DFT results

r²SCAN+rVV10 gives amorphous Si35N33H21C11 at 2.658 g/cm³ (remark: a learned potential made the glass; this method failed its lab check; its conductivities tend to be low) a Allen-Feldman thermal conductivity (600 K) of 1.45 W/(m K).
r²SCAN+rVV10 gives glassy In0.5Hf0.27Si0.17Ge0.06Ox (remark: a learned potential made the glass; this method failed its lab check; its conductivities tend to be low) a Allen-Feldman thermal conductivity (100 K) of 0.380 W/(m K), a Allen-Feldman thermal conductivity (150 K) of 0.503 W/(m K), a Allen-Feldman thermal conductivity (200 K) of 0.589 W/(m K), a Allen-Feldman thermal conductivity (250 K) of 0.649 W/(m K), a Allen-Feldman thermal conductivity (400 K) of 0.745 W/(m K) and a Allen-Feldman thermal conductivity (500 K) of 0.775 W/(m K).
r²SCAN+rVV10 predicts that amorphous Ti45Nb40Sc10Zr5 oxide (remark: a learned potential made the glass; this method failed its lab check; its conductivities tend to be low) has a Allen-Feldman thermal conductivity (600 K) of 1.16 W/(m K).
r²SCAN+rVV10 predicts that glassy Ge–Se (15 at.% Ge and 85 at.% Se) (remark: a learned potential made the glass; this method failed its lab check; its conductivities tend to be low) has a Allen-Feldman thermal conductivity (600 K) of 0.133 W/(m K).
r²SCAN+rVV10 predicts that glassy Ge–As–Se (14 at.% Ge, 20 at.% As and 66 at.% Se) (remark: a learned potential made the glass; this method failed its lab check; its conductivities tend to be low) has a Allen-Feldman thermal conductivity (100 K) of 0.125 W/(m K), a Allen-Feldman thermal conductivity (150 K) of 0.133 W/(m K), a Allen-Feldman thermal conductivity (200 K) of 0.137 W/(m K), a Allen-Feldman thermal conductivity (250 K) of 0.139 W/(m K), a Allen-Feldman thermal conductivity (400 K) of 0.141 W/(m K) and a Allen-Feldman thermal conductivity (500 K) of 0.141 W/(m K).
r²SCAN+rVV10 gives glassy SnSiGeOx (Sn:Si:Ge = 50:30:20) (remark: a learned potential made the glass; this method failed its lab check; its conductivities tend to be low) a Allen-Feldman thermal conductivity (100 K) of 0.357 W/(m K), a Allen-Feldman thermal conductivity (150 K) of 0.463 W/(m K), a Allen-Feldman thermal conductivity (200 K) of 0.531 W/(m K), a Allen-Feldman thermal conductivity (250 K) of 0.578 W/(m K), a Allen-Feldman thermal conductivity (400 K) of 0.655 W/(m K) and a Allen-Feldman thermal conductivity (500 K) of 0.681 W/(m K).
r²SCAN+rVV10 predicts that glassy Sb–P–Te (30 at.% Sb, 8 at.% P and 62 at.% Te) (remark: a learned potential made the glass; this method failed its lab check; its conductivities tend to be low) has a Allen-Feldman thermal conductivity (600 K) of 0.160 W/(m K).
r²SCAN+rVV10 predicts that glassy Si0.62Sr0.32Al0.06Ox (remark: a learned potential made the glass; this method failed its lab check; its conductivities tend to be low) has a Allen-Feldman thermal conductivity (100 K) of 0.375 W/(m K), a Allen-Feldman thermal conductivity (150 K) of 0.486 W/(m K), a Allen-Feldman thermal conductivity (200 K) of 0.562 W/(m K), a Allen-Feldman thermal conductivity (250 K) of 0.616 W/(m K), a Allen-Feldman thermal conductivity (400 K) of 0.714 W/(m K) and a Allen-Feldman thermal conductivity (500 K) of 0.751 W/(m K).
r²SCAN+rVV10 predicts that amorphous Hf80Lu20 oxynitride with 50% N (remark: a learned potential made the glass; this method failed its lab check; its conductivities tend to be low) has a Allen-Feldman thermal conductivity (100 K) of 0.410 W/(m K), a Allen-Feldman thermal conductivity (150 K) of 0.542 W/(m K), a Allen-Feldman thermal conductivity (200 K) of 0.645 W/(m K), a Allen-Feldman thermal conductivity (250 K) of 0.721 W/(m K), a Allen-Feldman thermal conductivity (400 K) of 0.846 W/(m K) and a Allen-Feldman thermal conductivity (500 K) of 0.884 W/(m K).
r²SCAN+rVV10 predicts that glassy silicon-selenium (10 at.% Si and 90 at.% Se) (remark: a learned potential made the glass; this method failed its lab check; its conductivities tend to be low) has a Allen-Feldman thermal conductivity (100 K) of 0.114 W/(m K), a Allen-Feldman thermal conductivity (150 K) of 0.120 W/(m K), a Allen-Feldman thermal conductivity (200 K) of 0.122 W/(m K), a Allen-Feldman thermal conductivity (250 K) of 0.124 W/(m K), a Allen-Feldman thermal conductivity (400 K) of 0.125 W/(m K) and a Allen-Feldman thermal conductivity (500 K) of 0.125 W/(m K).
r²SCAN+rVV10 gives glassy Y0.5Zr0.5Ox (remark: a learned potential made the glass; this method failed its lab check; its conductivities tend to be low) a Allen-Feldman thermal conductivity (600 K) of 1.12 W/(m K).
r²SCAN+rVV10 gives glassy Zr0.71Ti0.14Al0.09Hf0.06Ox (remark: a learned potential made the glass; this method failed its lab check; its conductivities tend to be low) a Allen-Feldman thermal conductivity (100 K) of 0.471 W/(m K), a Allen-Feldman thermal conductivity (150 K) of 0.689 W/(m K), a Allen-Feldman thermal conductivity (200 K) of 0.850 W/(m K), a Allen-Feldman thermal conductivity (250 K) of 0.964 W/(m K), a Allen-Feldman thermal conductivity (400 K) of 1.15 W/(m K) and a Allen-Feldman thermal conductivity (500 K) of 1.20 W/(m K).
r²SCAN+rVV10 gives glassy Hf0.59Y0.31Ta0.1Ox (remark: a learned potential made the glass; this method failed its lab check; its conductivities tend to be low) a Allen-Feldman thermal conductivity (600 K) of 0.977 W/(m K).
r²SCAN+rVV10 gives glassy lanthanum silicon aluminum oxynitride (La0.59Si0.36Al0.05O1.201N0.319) (remark: a learned potential made the glass; this method failed its lab check; its conductivities tend to be low) a Allen-Feldman thermal conductivity (100 K) of 0.365 W/(m K), a Allen-Feldman thermal conductivity (150 K) of 0.482 W/(m K), a Allen-Feldman thermal conductivity (200 K) of 0.562 W/(m K), a Allen-Feldman thermal conductivity (250 K) of 0.618 W/(m K), a Allen-Feldman thermal conductivity (400 K) of 0.706 W/(m K) and a Allen-Feldman thermal conductivity (500 K) of 0.734 W/(m K).
r²SCAN+rVV10 gives glassy aluminum silicon oxynitride (Al0.68Si0.32O0.992N0.446) (remark: a learned potential made the glass; this method failed its lab check; its conductivities tend to be low) a Allen-Feldman thermal conductivity (600 K) of 1.73 W/(m K).
r²SCAN+rVV10 gives amorphous Al71P29 oxide (remark: a learned potential made the glass; this method failed its lab check; its conductivities tend to be low) a Allen-Feldman thermal conductivity (600 K) of 1.32 W/(m K).